Calculated properties

We ran r2SCAN+rVV10 on one Bi adatom on free-standing graphene containing a V3 triple vacancy (adsorbed state, relaxed) (remark: the spin state depends on the k-mesh) and found that its Hirshfeld moment on Bi is 0.01 μ_B and its total magnetisation is 1 μ_B.